IrF<sub>3</sub>* → IrF<sub>2</sub>* + F* on Ir(111)
functional: harmonic transition-state theory on RPBE//rev-vdW-DF2
log10 of the forward rate constant in s⁻¹ at 200 °C: 9.0
log10 of the forward rate constant in s⁻¹ at 300 °C: 9.8
log10 of the forward rate constant in s⁻¹ at 400 °C: 10.3
log10 of the site-normalized backward rate constant in s⁻¹ at unit coverages, 300 °C: 8.6

elementary step NH<sub>2</sub>NH* + * → NH<sub>2</sub>* + NH* on Ru(0001)
functional: harmonic transition-state theory on RPBE//rev-vdW-DF2
log10 of the forward rate constant in s⁻¹ at 200 °C: 8.4
log10 of the forward rate constant in s⁻¹ at 300 °C: 9.3
log10 of the forward rate constant in s⁻¹ at 400 °C: 10.0
log10 of the site-normalized backward rate constant in s⁻¹ at unit coverages, 300 °C: -5.1

surface reaction SiHOC(CH<sub>3</sub>)(CHC(CH<sub>3</sub>)(O))(ads) → SiOC(CH<sub>3</sub>)(CHC(CH<sub>3</sub>)(O))(ads) + H(ads) on IrSi(011) with Si termination (b < a < c setting)
functional: harmonic transition-state theory on optB88-vdW//rev-vdW-DF2
remark: the same calculation in rev-vdW-DF2 missed its lab check on barriers
log10 of the forward rate constant in s⁻¹ at 200 °C: 5.0
log10 of the forward rate constant in s⁻¹ at 300 °C: 6.4
log10 of the forward rate constant in s⁻¹ at 400 °C: 7.5
log10 of the site-normalized backward rate constant in s⁻¹ at unit coverages, 300 °C: 10.3

Al(C<sub>2</sub>H<sub>5</sub>)<sub>2</sub>I* fragmentation step giving Al(C<sub>2</sub>H<sub>5</sub>)I* + C<sub>2</sub>H<sub>5</sub>* on a θ-CuAl<sub>2</sub>(001) slab terminated by Al
functional: harmonic transition-state theory on r2SCAN+rVV10//rev-vdW-DF2
remark: the same calculation in rev-vdW-DF2 missed its lab check on barriers
log10 of the forward rate constant in s⁻¹ at 200 °C: 9.2
log10 of the forward rate constant in s⁻¹ at 300 °C: 9.7
log10 of the forward rate constant in s⁻¹ at 400 °C: 10.0
log10 of the site-normalized backward rate constant in s⁻¹ at unit coverages, 300 °C: 9.1
log10 of the fraction of gas-phase collisions with the surface that lead to reaction at 300 °C: 0.0